DFT results

formula	symmetry	theory	result
Ba₇Ga(BO₃)₆	No. 148	r²SCAN	arithmetic mean of the phonon frequencies 428 cm^-1; Debye temperature from the first moment of the phonon density of states 821 K; widest phononic band gap 226 cm^-1; ZPVE 79.6 meV/atom; isochoric specific heat capacity (298 K) 0.409 J/g·K
HoOF	R-3m	r²SCAN	mean phonon frequency ⟨ω⟩ for Ho atoms 145 cm^-1; mean phonon frequency ⟨ω⟩ for O atoms 447 cm^-1; mean phonon frequency ⟨ω⟩ for F atoms 292 cm^-1